DFT results

At the HSE06 level, N on O's site with added F near the interface of amorphous SiO2 on amorphous InGaZnO4 (model 2) (3.5 Å into the amorphous InGaZnO4 from interface 1) (remark: one site in one model; a metastable level; the glass itself may hold the carrier; includes a wider rearrangement of the stack; an unsure charge correction; this method missed its lab check) shows a thermodynamic charge-state transition energy (+6/+5) measured from the valence band top of amorphous InGaZnO4 of 1.67 eV.